DFT results

HSE06-D3(BJ)//r²SCAN+rVV10 gives Si2Cl6 adsorbed on a-SiO2 slab with 4.1 surface OH per nm² (1.45 nm² surface unit cell) (remark: not checked against measurements; one patch of a glass that a learned potential made; the slab has a lower form) an energy change on adsorption of the intact molecule (negative if bound) of -0.97 eV.

optB88-vdW//r²SCAN+rVV10 gives bis(ethylcyclopentadienyl)ruthenium adsorbed on a full inhibitor layer of butanethiol (bound by BuSH → C4H9S* + ½ H2; 5.6 per nm²) on bare TiN(100) surface (1.78 nm² surface unit cell) (remark: not checked against measurements; its electronic state is in doubt; the reference layer relaxed to a lower form) an energy change on adsorption of the intact molecule (negative if bound) of -0.62 eV.

optB88-vdW//r²SCAN+rVV10 predicts that HfCl4 adsorbed on a full inhibitor layer of hexafluoroacetylacetone (enol) (bound by Hhfac → C5HO2F6* + ½ H2; 2.0 per nm²), less one molecule per cell, on bare W(110) (1.48 nm² cell) (remark: not checked against measurements) has an energy change on adsorption of the intact molecule (negative if bound) of -2.05 eV.

ωB97M-V//r²SCAN+rVV10 predicts that aniline adsorbed on 4H-SiC(0001) slab with every top-layer silicon atom terminated by one OH group (0.98 nm² surface unit cell) (remark: not checked against measurements; on the hexagonally stacked one of this polytype's two terraces) has an energy change on adsorption of the intact molecule (negative if bound) of -0.67 eV.

rev-vdW-DF2//r²SCAN+rVV10 gives bis(ethylcyclopentadienyl)ruthenium adsorbed on a full inhibitor layer of 1-octanethiol (bound by OctSH → C8H17S* + ½ H2; 6.1 per nm²), less one molecule per cell, on clean copper (111) surface (1.48 nm² surface unit cell) (remark: not checked against measurements) an energy change on adsorption of the intact molecule (negative if bound) of -0.58 eV.

r²SCAN+rVV10 gives tetrakis(tert-butoxo)hafnium adsorbed on a full inhibitor layer of pyridine (bound by pyridine → pyridine*; 2.5 per nm²), less one molecule per cell, on bare Ru(0001) (1.57 nm² cell) (remark: not checked against measurements) an energy change on adsorption of the intact molecule (negative if bound) of -1.16 eV.

optB88-vdW//r²SCAN+rVV10 predicts that tetrakis(tert-butoxo)hafnium adsorbed on a full inhibitor layer of aniline (bound by aniline + OH* → C6H6N* + H2O; 4.2 per nm²) on a-HfO2 slab with 6.7 surface OH per nm² (1.19 nm² surface unit cell) (remark: not checked against measurements; crowded by its periodic images; one patch of a glass that a learned potential made) has an energy change on adsorption of the intact molecule (negative if bound) of -1.42 eV.

HSE06-D3(BJ)//r²SCAN+rVV10 predicts that trimethylgallium adsorbed on a full inhibitor layer of aniline (bound by aniline + OH* → C6H6N* + H2O; 4.5 per nm²) on a-Al2O3 slab with 7.2 surface OH per nm² (1.11 nm² surface unit cell) (remark: not checked against measurements; one patch of a glass that a learned potential made; the slab has a lower form) has an energy change on adsorption of the intact molecule (negative if bound) of -0.44 eV.

r²SCAN+rVV10 gives MoO2Cl2 adsorbed on a full inhibitor layer of hexanethiol (bound by HexSH → C6H13* + S* + ½ H2; 2.6 per nm²), less one molecule per cell, on clean molybdenum (110) surface (1.54 nm² surface unit cell) (remark: not checked against measurements; the inhibitors move aside, over an unknown barrier) an energy change on adsorption of the intact molecule (negative if bound) of -4.65 eV.

r²SCAN+rVV10 gives HfCl4 adsorbed on a full inhibitor layer of butanethiol (bound by BuSH → C4H9S* + ½ H2; 6.1 per nm²), less one molecule per cell, on clean cobalt (0001) surface (1.47 nm² surface unit cell) (remark: not checked against measurements) an energy change on adsorption of the intact molecule (negative if bound) of -0.44 eV.

HSE06-D3(BJ)//r²SCAN+rVV10 predicts that HfCl4 adsorbed on a full inhibitor layer of butyltrihydroxysilane (bound by Si(nBu)(OH)3 + NH2* → SiC4H11O3* + NH3; 3.4 per nm²) on amorphous Si3N4, surface groups: 4.3 NH2/nm² + 4.3 NH/nm² (1.16 nm² surface unit cell) (remark: not checked against measurements; includes a rearrangement of the surface; it binds more strongly between the inhibitors; one patch of a glass that a learned potential made; the slab has a lower form) has an energy change on adsorption of the intact molecule (negative if bound) of -1.04 eV.

HSE06-D3(BJ)//r²SCAN+rVV10 gives HfCl4 adsorbed on a full inhibitor layer of aniline (bound by aniline + OH* → C6H6N* + H2O; 3.6 per nm²) on wurtzite CoO(0001) with 5.7 bridging OH per nm² (a model of native cobalt oxide) (1.40 nm² surface unit cell) (remark: not checked against measurements; includes a rearrangement of the surface) an energy change on adsorption of the intact molecule (negative if bound) of -2.67 eV.

optB88-vdW//r²SCAN+rVV10 gives MoCl5 adsorbed on a full inhibitor layer of trimethoxy(propyl)silane (bound by Si(nPr)(OMe)3 + H* → SiC5H13O2* + CH4O; 2.0 per nm²) on a-TiO2 slab with 4.1 surface OH per nm² (1.46 nm² surface unit cell) (remark: not checked against measurements; one patch of a glass that a learned potential made) an energy change on adsorption of the intact molecule (negative if bound) of -0.97 eV.

ωB97M-V//r²SCAN+rVV10 gives tetrakis(ethylmethylamido)hafnium adsorbed on amorphous Ta2O5 with 4.7 OH per nm² (1.27 nm² cell) (remark: not checked against measurements; crowded by its periodic images; one patch of a glass that a learned potential made; the slab has a lower form) an energy change on adsorption of the intact molecule (negative if bound) of -2.23 eV.

r²SCAN+rVV10 gives Mo(C6H6)2 adsorbed on bare C54-TiSi2(001) slab (1.57 nm² surface unit cell) (remark: not checked against measurements; a lower, reacted state exists; a structure isn't fully relaxed; the slab has a lower form) an energy change on adsorption of the intact molecule (negative if bound) of -0.94 eV.

rev-vdW-DF2//r²SCAN+rVV10 predicts that tricarbonyl(trimethylenemethane)ruthenium adsorbed on a full inhibitor layer of (dimethylamino)trimethylsilane (bound by SiMe3(NMe2) + H* → SiC3H9* + C2H7N; 3.0 per nm²), less one molecule per cell, on hydroxylated monoclinic ZrO2(-111) facet bearing 4.5 bridging OH groups per square nanometer (1.33 nm² surface unit cell) (remark: not checked against measurements) has an energy change on adsorption of the intact molecule (negative if bound) of -0.67 eV.